DFT results

With HSE06 hybrid DFT, we obtain for 2H-CuInO2 (P63/mmc) (at 8 GPa) a calculated band gap of 1.8 eV.
Calculations on HfZr₂GeSe₈ (Pmm2) with RPBE yield a calculated band gap of 0.0 eV.
With DFT (PBEsol), we obtain for ReMoO₆ (P4/mmm) (-2% uniaxial strain along [100]) a calculated band gap of 0.0 eV.
Calculations on TiTaCo₆ (P4/mmm) (+4.5% biaxial strain in the (100) plane) with DFT (PBEsol) yield a calculated band gap of 0.0 eV.